Calculated properties

1. α-cristobalite SiO2(101) surface with a single-silanol density of 4.9 nm⁻², reaction O-Mo(NtBu)2(NMe2)* + H2O + H2O → O-Mo(NtBu)2(OH)* + HNMe2 + H2O (co-reactant's ligand exchange; following O-H* + Mo(NtBu)2(NMe2)2 → O-Mo(NtBu)2(NMe2)* + HNMe2; the grafted Mo is bonded to one O of the surface), A = 1.63 nm² per surface cell: RPBE//r2SCAN+rVV10 (remark: r2SCAN+rVV10 missed its lab check on barriers) activation barrier from the adsorbed state 0.05 eV, transition-state energy relative to the separated reactants 0.33 eV, activation energy of the reverse reaction starting from the adsorbed products 0.65 eV, overall reaction barrier, maximum energy rise from any state to a subsequent state, including product desorption 0.33 eV